## orthorhombic InYO$_2$ (Pmmm)
PBEsol results
formation energy per atom: -2.11 eV per atom